Simulation summary

| crystal | symmetry | system | measured | method | remark | result |
|---|---|---|---|---|---|---|
| chalcopyrite cadmium germanium diarsenide | I-42d | - | - | the study of doping limits (r²SCAN+rVV10, against HSE06's band edges) | - | Fermi-level limit for hole doping, measured upward from the top of the valence band -0.31 eV; n-type doping limit (E_CBM − EF) -0.50 eV |
| orthorhombic GeSe2 (germanium(IV) selenide) | Fdd2 | (311) surface | - | r²SCAN+rVV10 | - | surface energy γ 0.37 J m⁻² |
| Rb3Mg2ZnAs3 | Cmme | - | - | HSE06+D3 | - | ΔHf -0.73 eV/atom |
| hexagonal B3C3N2 | P-6m2 | - | - | r2SCAN | - | ρ_calc 2.05 g/cm3; formation energy with respect to competing phases 122 meV atom⁻¹; atomization energy per atom 6.96 eV/atom |
| Sc5Ta2C6F2 | R-3m | - | - | r2SCAN | - | ΔHf -1.36 eV/atom |
| NaPaPd6 | P4/mmm | - | - | r2SCAN | - | cell volume per atom 16.6 Å³ per atom |
| tetragonal CaMg(CO3)2 (calcium magnesium dicarbonate) | P-4n2 | - | - | PBEsol, at the ground state's structure | - | estimated EC − E_5d(Ce³⁺) 1.39 eV |
| trigonal TlSi17Sb | P3m1 | - | - | r2SCAN | - | cell volume per atom 21.9 Å³ per atom |
| monoclinic TlVO3 (thallium(I) metavanadate) | P21/m | - | - | r²SCAN+U+rVV10 | - | shear elastic modulus 22 GPa; Young's modulus of elasticity 55 GPa |
| Sr5Cr2O7 | Immm | - | - | r2SCAN | - | cell volume per atom 15.2 Å³ per atom |
| Ti4GeBi2 | I4/mcm | - | - | r2SCAN | the magnetic order is undecided | magnetic moment 0.15 μB per atom |
| hexagonal Ti6W3Re3C12H | P-62m | spin-paired calculation | - | r2SCAN | - | ρ_calc 10.54 g/cm3; atomization energy per atom 7.08 eV/atom; N(EF) 0.39 per eV per atom |
| tetragonal Fe5Al2Ge | P4/nmm | (114) surface | - | r2SCAN | - | electron work function 4.58 eV |
| monoclinic LiSbS2 | C2/m | - | - | HSE06 | - | theoretical E_gap 2.20 eV |
| orthorhombic Pd4Si | Cmmm | - | Pd4Si (amorphous): density = 10.3 g/cm³ (298 K) | r2SCAN | - | ρ_calc 9.95 g/cm3; formation energy with respect to competing phases 20 meV atom⁻¹; atomization energy per atom 4.69 eV/atom; N(EF) 0.37 per eV per atom |
| Zr2Si2AsSe | P4/nmm | - | - | r2SCAN | - | weighted surface energy of the Wulff shape 0.44 J m⁻²; largest {hkl} Wulff area fraction 78 %; Wulff shape flatness 7.08; elongation of the Wulff shape 1; particle sphericity from the Wulff construction 0.53; formation energy at a particle size of 5 nm -0.906 eV/atom |